| Crystal | System | Method | Remark | Result |
|---|---|---|---|---|
| amorphous Ga-Zn-O with Ga:Zn = 1:5 | O atom (bonded to 3 Zn; to 4 Zn without the defect; 2.97 Å from the defect) at an O vacancy holding one H (charge +1; as H on metal; the missing O was bonded to 5 Zn; nearest metals Zn at 1.9 Å, Zn at 2.3 Å, Zn at 2.3 Å, Zn at 2.4 Å and Zn at 2.7 Å) | r²SCAN | not checked against measurements; a learned potential made the glass; without the cell's charged background, about 0.2 eV higher per unit of positive charge; with the core hole its sign may differ | O 1s XPS binding energy shift (initial-state approximation) referenced to the mean of all O sites in the defect-free film -0.65 eV; initial-state O 1s core-level binding energy shift relative to the same atom in the defect-free structure -0.11 eV |
| wurtzite BeO | fluorine-on-oxygen substitution, net spin 1 μB at charge -2 and 0 μB at charge -3, in a metastable form at charge -3 | r²SCAN | one charge is never the lowest (negative U); such values missed their lab check | reorganization energy in charge state -2, from the optimized geometry of charge state -3 1.67 eV; Huang–Rhys factor in charge state -2, starting from the geometry of charge state -3 31; ħω_eff, charge state q = -2, along the -2/-3 configuration coordinate 46 meV; reorganization energy in charge state -3, from the optimized geometry of charge state -2 1.90 eV; Huang–Rhys factor in charge state -3, starting from the geometry of charge state -2 32; ħω_eff, charge state q = -3, along the -2/-3 configuration coordinate 53 meV |